DFT results

formula & space group & functional & real part of the dielectric constant at a wavelength of 633 nm & imaginary part of the dielectric function at 633 nm \\
\hline
SrCo$_{2}$In$_{9}$ & P6/mmm & r²SCAN & -2.3 & 30 \\
Ni$_{5}$Zn$_{2}$Al & I4/mmm & r²SCAN & -10 & 16 \\
La$_{8}$Al & I4/mmm & r²SCAN & -18 & 25 \\
BaAgZnGa2 & I-4m2 & r²SCAN & -2.7 & 17 \\
Y3Ni4In7 & C2/m & r²SCAN & -7.3 & 15 \\
La$_{2}$Ir$_{5}$P$_{2}$ & P4/mmm & r²SCAN & -1.1 & 25 \\
La$_{4}$Ni$_{2}$In$_{5}$ & P2/m & r²SCAN & -5.1 & 17 \\
ScHfIn$_{2}$ & P4/mmm & r²SCAN & 4.4 & 17 \\
WCr$_{2}$B$_{4}$ & Immm & r²SCAN & -3.7 & 24 \\
LaAu$_{4}$Al$_{8}$Si & P4mm & r²SCAN & 0.63 & 12 \\
Nb3VC2As2 & P3m1 & r²SCAN & 0.25 & 23 \\
ZrV$_{4}$W & F$\bar{4}$3m & r²SCAN & 4.4 & 42 \\
La$_{4}$RuPt$_{2}$ & Pbam & r²SCAN & 1.6 & 17 \\
Zr$_{4}$Ru$_{3}$Ir & Pmmm & r²SCAN & 1.5 & 20 \\
TaMoFe4 & F-43m & r²SCAN & 3.0 & 32 \\
PdCu$_{6}$Ag & P4/mmm & r²SCAN & -13 & 12 \\